DFT results

Crystal & Case & Functional & Wiberg bond order from Bi to the ligand's phosphoryl O & Minimum Bi–water Wiberg bond order & max. WBI(Bi–OH2) \\
\hline
[Bi(C$_2$H$_6$O$_7$P$_2$)(H$_2$O)$_6$]⁺ cation in water & dodecahedral, singlet, ligand bound by 2 phosphoryl O, protonated at alcohol O and phosphoryl O ×2; ligand, in any protonation state: 1-hydroxyethane-1,1-diphosphonate & ωB97M-V/SMD//B3LYP-D4 with no outer waters & 0.36 & 0.17 & 0.24 \\